{"formula": "Sb2Se3", "sg": "Pnma, no. 62", "case": "atomically thin sheet, thickness of 3 layers", "expt.": "Sb2Se3 (Pnma): electron affinity = 4.15 eV", "xc": "HSE06@PBE", "electron affinity [eV]": 4.0}
{"formula": "MoGeSi", "sg": "I4mm", "case": "neutral C interstitial, 27-atom cell, from the pure elements", "xc": "DFT-PBEsol", "formation energy [eV]": 3.9}
{"formula": "TaNbMo2Al12", "sg": "Pmmm", "case": "neutral Al vacancy (site 1 of 6), 32-atom cell, from the pure elements", "xc": "LAK", "remark": "doubtful: it includes the strain energy of another functional's geometry", "formation energy [eV]": 0.0}
{"formula": "(1 1 0) CoNiIn2 surface", "sg": "P4/mmm, no. 123", "case": "4.4 Å thin film", "xc": "DFT (r2SCAN)", "remark": "doubtful: it includes the strain energy of another functional's geometry", "surface energy [J/m²]": 0.9}
{"formula": "ZrMoS4", "sg": "P-6m2, no. 187", "case": "titanium dopant on a zirconium site, substitution level 1/4", "xc": "PBE+D3(BJ)", "density of states within about 0.4 eV of the Fermi level [states/eV per atom]": 0.191}
{"formula": "SrBiO2Cl", "sg": "Cmcm, no. 63", "case": "selenium dopant on a chlorine site, dopant: Se, 25%", "xc": "DFT-PBEsol", "net spin moment of the cell [μB]": 1, "largest spin moment on one atom [μB]": 0.358}
{"formula": "ZnCdTi2O6", "sg": "R3", "xc": "DFT-PBEsol", "remark": "doubtful", "mean electron effective mass [electron masses]": 2.75}
{"formula": "cubic SrF2", "sg": "Fm-3m", "case": "(110) surface, 4.1 Å film", "xc": "DFT-PBEsol", "electron affinity [eV]": 1.2}
{"formula": "GeSi3O8", "sg": "C2", "xc": "PBE+D3(BJ)", "calculated band gap [eV]": 4.8}
{"formula": "TiTaSi2", "sg": "Immm, no. 71", "xc": "PET-OMat-S (machine-learned potential)", "lowest optical phonon at the zone centre (negative if imaginary) [cm⁻¹]": 51.70}
{"formula": "Ga2Al2P3As", "sg": "Cm, no. 8", "case": "germanium dopant on an arsenic site, substitution level 1/4", "xc": "DFT-PBE", "lattice constant a [Å]": 13.12, "lattice constant b [Å]": 3.905, "lattice constant c [Å]": 6.835, "mean distance from the doped site to its 4 nearest neighbours [Å]": 2.453, "change in volume per atom [%]": 0.226}
{"formula": "Cd2HgZnS2Se2", "sg": "Aem2, no. 39", "xc": "PBE0", "remark": "doubtful: it includes the strain energy of another functional's geometry", "energy of mixing from Cd3ZnS2Se2 and Hg3ZnS2Se2 in the Pmm2 structure [meV/atom]": -2.962}
{"formula": "MoN", "sg": "P6_3/mmc, no. 194", "case": "bismuth dopant on a molybdenum site (site 2 of 2), substitution level 1/16", "xc": "DFT-PBE", "density of states within about 0.4 eV of the Fermi level [states/eV per atom]": 0.440}
{"formula": "TiTaO4", "sg": "I4_1md, no. 109", "xc": "DFT-PBEsol", "net magnetic moment [μB per atom]": 0.1}
{"formula": "trigonal Se", "sg": "P3_121, no. 152", "case": "substitutional phosphorus, substitution level 1/27", "xc": "r²SCAN+D3(BJ)", "lattice constant a [Å]": 4.253, "lattice constant c [Å]": 5.012, "mean distance from the doped site to its 2 nearest neighbours [Å]": 2.277, "change in volume per atom [%]": -3.616}
{"formula": "In6Se5S", "sg": "Cm, no. 8", "case": "atomically thin sheet, 1 monolayer", "xc": "rev-vdW-DF2", "remark": "doubtful", "electron affinity [eV]": 4.7}
{"formula": "(10-11) SnSb2S2Te2 surface", "sg": "R-3m, no. 166", "case": "10.6 Å thin film", "xc": "DFT (LDA)", "remark": "doubtful: it includes the strain energy of another functional's geometry", "surface energy [J/m²]": 0.4}
{"formula": "In2GaAlN4", "sg": "Cm", "case": "(010) surface, 6.7 Å film", "xc": "DFT-PBE", "calculated band gap [eV]": 1.0}
{"formula": "AgFeAs", "sg": "P4/nmm", "case": "(001) surface, 12.2 Å film", "xc": "DFT-PBE", "remark": "doubtful", "mean distance to the nearest neighbour [Å]": 2.485, "distance between the film's outermost nuclei [Å]": 10.04, "shortest distance between two atoms [Å]": 2.364}
{"formula": "rocksalt CdO", "case": "neutral copper at an interstitial site, in the cadmium-rich limit, using a cell of 32 atoms", "xc": "PW91", "remark": "doubtful: it includes the strain energy of another functional's geometry", "formation energy [eV]": 2.4}
{"formula": "In2Ga3AlP6", "sg": "Pm, no. 6", "xc": "optB88-vdW", "remark": "doubtful: it includes the strain energy of another functional's geometry", "energy of mixing from Ga5AlP6 and In5AlP6 in the Pm structure [meV/atom]": 16.52}
{"formula": "TaNbV2Se10", "sg": "Cm", "xc": "PBE+D3(BJ)", "remark": "doubtful: the gap is so narrow that the bands may be inverted", "mean electron effective mass [electron masses]": 1.61}
{"formula": "Al4AsSb3", "sg": "Cm", "xc": "DFT-PBEsol", "lattice constant a [Å]": 14.17, "lattice constant b [Å]": 4.280, "lattice constant c [Å]": 7.402, "density [g/cm³]": 4.119, "mean distance to the nearest neighbour [Å]": 2.569, "β of the conventional cell [°]": 100.1}
{"formula": "NbWSe3Te", "sg": "P3m1, no. 156", "case": "antimony dopant on a selenium site (site 3 of 3), substitution level 1/12", "xc": "r²SCAN+rVV10", "remark": "doubtful: the average over energy may be far from the value at the Fermi level itself, and can even change the other way", "density of states within about 0.4 eV of the Fermi level [states/eV per atom]": 0.549}